First-principles data

Crystal & Space group & Method & Remark & Surface energy [J/m²] \\
\hline
(10$\bar{1}$4) rhombohedral Zr-W-Os compound Zr$_{2}$W$_{3}$Os surface & R$\bar{3}$m, #166 & r2SCAN meta-GGA & - & 3.1 \\
(20$\bar{2}$1) hexagonal Ba-Pd compound BaPd$_{5}$ surface & P6/mmm, #191 & r2SCAN meta-GGA & - & 1.2 \\
(010) triclinic Rb$_{31}$BaLaTi$_{7}$O$_{32}$ surface & P1, #1 & r2SCAN meta-GGA & - & 0.4 \\
(22$\bar{1}$) monoclinic LiSr$_{15}$(O$_{2}$)$_{16}$ surface & Cm, #8 & r2SCAN meta-GGA & perhaps lowered by a distortion & 0.6 \\